[DFT (PBEsol)] ZrTi2VSi4 in Pmm2, at 8 GPa: DOS near EF (about ±0.2 eV) = 0.555 states/eV per atom
[LAK] LuScMn₂O₆ in P3̄m1 (remark: doubtful: it includes the strain energy of another functional's geometry): heat of formation = -3.07 eV per atom
[r2SCAN meta-GGA] ordered Sn₀.₅Si₀.₅Ge₂Pb in Amm2, biaxially strained by -0.75% in the (010) plane: strain energy per atom = 1.179 meV/atom, average of the two in-plane principal stresses (tension taken as positive) = -0.863 GPa
[DFT-LDA] spinel MgRh2O4 in Fd-3m: theoretical lowest direct bandgap = 0.975 eV